DFT results

Q: What does DFT (LDA) give for Os2B3C in #31 (at a pressure of 8 GPa)?
A: The calculated band gap is 0.00 eV.